First-principles data

## amorphous SiO2 with 4.1 OH per nm², tricarbonyl(1,3-cyclohexadiene)ruthenium adsorbed, 1.45 nm² cell
transition-state theory on r2SCAN+rVV10 results
remark: not checked against measurements; one patch of a glass that a learned potential made; the slab has a lower form
Arrhenius activation energy of molecular desorption at 250 °C: 0.85 eV
log10 of the attempt frequency for molecular desorption in s⁻¹ at 250 °C: 19.0
log10 of the first-order rate constant for molecular desorption in s⁻¹ at 150 °C: 8.9
log10 of the first-order rate constant for molecular desorption in s⁻¹ at 250 °C: 10.8
log10 of the first-order rate constant for molecular desorption in s⁻¹ at 350 °C: 12.1
log10 of the first-order rate constant for molecular desorption in s⁻¹ at 450 °C: 13.0